Pt2Si in Pnnm by PBEsol → mass density 15.54 g/cc, average nearest-neighbor distance ⟨dNN⟩ 2.421 angstrom, unit cell dimension a 4.380 angstrom, b-axis lattice constant 7.297 angstrom, lattice constant c 2.796 angstrom, mean Pt-site bond distance (CN = 10) 2.715 angstrom [measured: Pt2Si (α, ZrH2 type, I4/mmm): density 15.196 g/cm³ (at 34 at.% Si, X-ray density)]
Ba3Au2O6 in I4/mmm by PBEsol → mass density 8.233 g/cc, average nearest-neighbor distance ⟨dNN⟩ 2.245 angstrom, unit cell dimension a 4.079 angstrom, mean Au-site bond distance (CN = 5) 2.111 angstrom
PbMg₄Se₅ in #44 by LDA → mass density 4.236 g/cc, average nearest-neighbor distance ⟨dNN⟩ 2.577 angstrom, unit cell dimension a 4.203 angstrom, b-axis lattice constant 21.92 angstrom, lattice constant c 5.950 angstrom, mean Mg-site bond distance (CN = 4) 2.552 angstrom
niobium in #225 by PBE → mass density 8.220 g/cc, average nearest-neighbor distance ⟨dNN⟩ 2.983 angstrom, unit cell dimension a 4.219 angstrom, minimum Nb–neighbor distance d_min 2.983 angstrom [measured: Nb (Im-3m): density 8.57 g/cm³ (at STP)]